Calculated properties

rev-vdW-DF2 gives the reaction BH2OC(CF3)(CHC(CF3)(O))* → hfac* + BH2* on Rh(111) (hfac: hexafluoroacetylacetonate) (remark: not checked against measurements; a bond is so stretched that an adsorbate may be little more than its pieces) a reaction energy (each species adsorbed separately) of 0.21 eV.

r²SCAN with half a core hole gives an O atom (neighbours Zn at 2.06 Å (which has 4 O), Zn at 2.07 Å (5 O), In at 2.07 Å (5 O), In at 2.19 Å (5 O); 2.52 Å from the defect) at an O vacancy (charge +2; the missing O was bonded to 3 In and 1 Zn; nearest metals Zn at 2.1 Å, In at 2.4 Å, In at 2.6 Å, In at 2.7 Å and Zn at 2.8 Å) in amorphous In-Zn oxide (In:Zn = 1:1) (remark: such values missed their lab check; a learned potential made the glass) a shift of the onset of the O K-edge absorption (relative to the same atom without the defect) of -0.43 eV and a shift of the centroid of the O K-edge absorption (relative to the same atom without the defect) of -0.28 eV.

DFT-r2SCAN gives an O atom (bonded to 1 In and 2 Ga; 3.39 Å from the defect) at an O vacancy holding one H (charge +1; as H on metal; the missing O was bonded to 1 In, 1 Ga and 2 Zn; nearest metals Ga at 1.9 Å, Zn at 2.0 Å, In at 2.1 Å, Zn at 2.6 Å and Ga at 3.5 Å) in non-crystalline InGaZnO₄ formed by cooling at 270 kelvin per picosecond (remark: such values missed their lab check; a learned potential made the glass) a quadrupole coupling C_Q of ¹⁷O of 4.94 MHz and a field-gradient asymmetry η of 0.83.

DFT-PBEsol predicts that the polar Pca2₁ phase of HfO₂ with 6.25 cat.% La and 6.25 cat.% Nb (no applied stress, one quasirandom Hf₂₈La₂Nb₂O₆₄ supercell, single-domain homogeneous reversal, Pbcm-mediated, O crossing from one side of the cation planes to the other) (remark: the same calculation in r2SCAN+rVV10 missed its lab check; real films switch at far lower fields) has an intrinsic coercive field from the path's steepest slope (forward) of 17.9 MV/cm and an intrinsic coercive field from the path's steepest slope (backward) of 16.9 MV/cm.